First-principles data

| Formula | Space group | Theory | Result |
|---|---|---|---|
| LiTi4N5 | I4/m | r2SCAN | total magnetic moment per atom 0.0 μB/atom |
| HfSiTe | P4/nmm | optB86b-vdW | formation energy -0.7 eV per atom |
| BiSc3Te2 | R-3m | isotropic Eliashberg theory in r2SCAN | r2SCAN-based critical temperature within the isotropic Migdal–Eliashberg formalism 0.0 K |
| V2GaN MAX phase | - | r2SCAN | V/N 12 Å^3/atom |